HfVS2Se2, atomically thin sheet / HSE03 (remark: doubtful: this k-mesh is coarse for a metal) / WF: 6.24 eV
MgZrSb(001) slab in I4/mmm, tetragonal, 14.7 Å film / MS-B86bl / WF: 3.38 eV
SnGeSe2, As-for-Se substitution (next to 2 Ge and 1 Sn) in a sheet, 1 in 16 / r²SCAN (remark: doubtful: it relaxed to a cell whose proportions differ from the given one's by over 8%) / WF: 4.68 eV
Fe2NiTe2 in Ibam, orthorhombic, atomically thin sheet, 2 layers / HSE06+D3(BJ) / WF: 4.43 eV